Simulation summary

transition-state theory on optB88-vdW//r2SCAN+rVV10 (no better than guessing on published processes) gives the initial uptake of HfCl4 after the inhibitor bis(dimethylamino)dimethylsilane (100 Pa; a layer with a one-molecule gap in each cell wherever it stays, which leaves SiOCH with none) on bare Cu(111) versus methylated amorphous SiO2 (a model of SiOCH), with 2.8 Si-CH3 and 1.4 OH per nm² (precursor at 10 Pa) (remark: r2SCAN+rVV10 missed its lab check on sticking probabilities; first steps on ideal surfaces, not a film's selectivity; one patch of a glass that a learned potential made; the limits are for a further step that takes 1 s or no time; the slab may have a lower form; this approach missed its lab check on selectivity) a lower bound on the orders of magnitude by which uptake is faster on Cu(111) than on SiOCH at 150 °C of -8.0, a lower bound on the orders of magnitude by which uptake is faster on Cu(111) than on SiOCH at 250 °C of -9.0, a lower bound on the orders of magnitude by which uptake is faster on Cu(111) than on SiOCH at 350 °C of -9.5, an upper limit of the log10 uptake-rate ratio Cu(111)/SiOCH at 150 °C of 0.1, an upper limit of the log10 uptake-rate ratio Cu(111)/SiOCH at 250 °C of 0.5 and an upper limit of the log10 uptake-rate ratio Cu(111)/SiOCH at 350 °C of 1.0.